1. NbWMo2Si8 in I-4m2, no. 119: AM05 cell volume per atom 13 Å3/atom
2. VNiCu in Imm2, -3% uniaxial strain along [001]: DFT (LDA) cell volume per atom 11 Å3/atom